Compound  Case  Theory  Quadrupole coupling eQVzz/h of ²⁷Al [MHz]  Net spin on the atom (in its Voronoi cell) [electrons]
sapphire (alumina)  complex formed by substitutional La on the Al site and substitutional La on the Al site, charge +1, spin 1/2, about C1 symmetry, nucleus: Al with 6 O at 1.80 to 2.01 Å, 1.96 Å from the atom with the most spin  r²SCAN on HSE06 geometries  4.19  -0.007
aluminum nitride (AlN)  substitutional Pt on the Al site, charge -1, spin 1, about Cs symmetry, nucleus: Al with 4 N at 1.89 to 1.90 Å, 4.95 Å from the atom with the most spin  r²SCAN on HSE06 geometries  1.34  0.007